Calculated properties

KRhP4O12 (space group C2/m) / r2SCAN meta-GGA / energy separation ΔE to the next valence band: 0.00 eV
KBC$_{3}$F$_{5}$ (space group No. 14) / r2SCAN meta-GGA / energy separation ΔE to the next valence band: 0.00 eV
K$_{3}$ScIn$_{2}$O$_{6}$ (space group No. 12) / r2SCAN meta-GGA / energy separation ΔE to the next valence band: 0.01 eV
C$_{34}$H$_{26}$ (space group No. 2) / r2SCAN+rVV10 / energy separation ΔE to the next valence band: 0.96 eV
Cs$_{3}$NbOS$_{3}$ (space group No. 160) / r2SCAN+rVV10 / energy separation ΔE to the next valence band: 0.17 eV
CaErInCl6 (space group P-31c) / r2SCAN+rVV10 / energy separation ΔE to the next valence band: 0.36 eV
Rb$_{2}$Ge$_{4}$O$_{7}$ (space group No. 164) / r2SCAN meta-GGA / energy separation ΔE to the next valence band: 0.31 eV
NaCdZr$_{2}$F$_{11}$ (space group No. 12) / r2SCAN meta-GGA / energy separation ΔE to the next valence band: 0.21 eV
C$_{22}$H$_{16}$O (space group No. 2) / r2SCAN+rVV10 / energy separation ΔE to the next valence band: 0.12 eV
FrRb$_{2}$Ga$_{9}$ (space group No. 119) / r2SCAN meta-GGA / energy separation ΔE to the next valence band: 0.39 eV
orthorhombic metaboric acid (H$_{3}$B$_{3}$O$_{6}$) / r2SCAN+rVV10 / energy separation ΔE to the next valence band: 0.00 eV
SrCdBiF (space group P4/nmm) / r2SCAN+rVV10 / energy separation ΔE to the next valence band: 0.00 eV
CaSiCl (space group No. 166) / r2SCAN+rVV10 / energy separation ΔE to the next valence band: 1.30 eV
Fr2In4O7 (space group P-31m) / r2SCAN meta-GGA / energy separation ΔE to the next valence band: 0.03 eV
Sr3(SeO3)2I2 (space group C2) / r2SCAN meta-GGA / energy separation ΔE to the next valence band: 0.23 eV
Tl$_{3}$TaSeS$_{3}$ (space group No. 160) / r2SCAN+rVV10 / energy separation ΔE to the next valence band: 0.23 eV